Computed values

- Ir4MnW3 (I4/mmm): r2SCAN maximum sphere-projected spin moment 3.23 μ_B